gas-phase reaction BH2 → BH + H | a collision-limit estimate on r2SCAN-D4//PBE0-D3(BJ) (remark: not checked against measurements; the program warned about an electronic state) | upper-limit estimate of log10(k∞ / s⁻¹) at T = 200 °C: -26.0 | upper-limit estimate of log10(k∞ / s⁻¹) at T = 300 °C: -18.7 | upper-limit estimate of log10(k∞ / s⁻¹) at T = 400 °C: -13.6
Au substituting for S in free-standing monolayer 2H-MoS2 | r2SCAN+rVV10 (remark: a lower bound, as the guest's own compounds aren't counted; not checked against measurements) | energy of formation when neutral, molybdenum-rich, taking gold from its fcc crystal: 2.16 eV | energy of formation when neutral, sulfur-rich, taking gold from its fcc crystal: 3.55 eV
additional ruthenium atom in the amorphous ZrO2 matrix, q = +1 e, Fermi level in mid-gap, arithmetic mean over the global-minimum sites of the cells | HSE06 on r2SCAN geometries (remark: not checked against measurements; a learned potential made the glass) | solution energy (atomic Ru reference): -3.69 eV
bare Co(0001), reaction [C2H3O2]* + MoCl5 → Cl* + [C2H3O2]MoCl4* at a full inhibitor layer of acetic acid (bound by AcOH → C2H3O2* + ½ H2; 6.8 per nm²), 1.47 nm² cell | rev-vdW-DF2//r2SCAN+rVV10 (remark: not checked against measurements; a chelated product may be lower; a product has no bond to the surface, and might desorb) | energy of the adsorbed products relative to the separated reactants: -1.74 eV
a-InGaZnO (In:Ga:Zn = 2:1:2), In atom (bonded to 5 O; 3.50 Å from the defect) at an O vacancy holding two H (charge +2; as one H on metal and a hydroxyl; the missing O was bonded to 2 In, 1 Ga and 1 Zn; nearest metals Zn at 1.9 Å, In at 2.2 Å, Ga at 2.4 Å, In at 2.6 Å and Zn at 3.2 Å) | r²SCAN (remark: such values missed their lab check, which had only other elements; a learned potential made the glass) | C_Q (e²qQ/h) of ¹¹⁵In: 307 MHz | EFG tensor asymmetry: 0.46
isolated neutral I–Ir diatomic system, lowest electronic state found, relative to the separated-atom limit | scalar-relativistic r2SCAN (remark: not checked against measurements) | interaction energy at a separation of 0.9 Å: 513.6 eV | interaction energy at a separation of 1 Å: 325.2 eV | interaction energy at a separation of 1.1 Å: 208.5 eV
wurtzite AlN (space group P63mc), interstitial H next to interstitial N, charge +1, spin 1/2, about C1 symmetry, nucleus: N with 4 Al at 1.85 to 1.90 Å, 2.77 Å from the atom with the most spin | r2SCAN on HSE06 geometries | ¹⁴N NQCC: -0.44 MHz | N↑ − N↓ in the atom's Voronoi cell: 0.026 electrons
adsorbed NH2 on W(110) | r2SCAN+rVV10//rev-vdW-DF2 (remark: the same calculation in rev-vdW-DF2 missed its lab check) | formation energy (reference species: NH3(g), H2(g)): -1.45 eV
Si–O bond cleavage in Si(OSiH3)(OH)2-OH (a cluster model of SiO2) by HF in aqueous solution, associative pathway, 3 additional explicit waters, etchant concentration 1 mol/L | LC-ωPBE-D3(BJ)/SMD//B3LYP-D4 (remark: this method missed its lab check; the change with temperature is unreliable) | log10(k_Eyring/s⁻¹) per bond at 80 °C with 1 mol/L etchant: 2.8
Hf(MeCp)2Me(OMe) adsorbed on Si0.5Ge0.5(100)-(2×1), with one H on each dimer atom, adsorbed without dissociation, 0.41/nm² | RPBE-D3//r2SCAN+rVV10 (remark: not checked against measurements; one random arrangement of the alloy) | Ead (negative values indicate attraction to the surface): -0.60 eV
gas-phase reaction cymene → cyclo[C(CH3)CHCHC(CHCH3)CHCH] + CH3, cymene: p-cymene | ωB97M-V//PBE0-D3(BJ) | molar reaction enthalpy at 298 K: 321.4 kJ mol⁻¹
gas-phase abstraction CuI + H → Cu + HI | ωB97X-D3(BJ) | H-I distance (new bond, second product): 1.61 angstrom | H-I Mayer BO (bond formed, product 2): 0.99